SCAN+rVV10 run on Al3Ti2Hf2 in #191, uniaxially strained by +3% along [1-100] finished: atomic volume = 18 Å³ per atom
HSE12s run on Ta4BC in #127 finished: average DOS within approximately ±0.4 eV of the Fermi level = 0.377 states/eV per atom
DFT-r2SCAN run on AmBr3 in #176 finished: atomic volume = 30 Å³ per atom
DFT-PBEsol run on WCoY2O6 in #148, in the unit cell of Y2CoCrO6 finished: nearest-neighbor distance averaged over all atoms = 1.977 Å, average W-site bond length (6 nearest neighbors) = 1.942 Å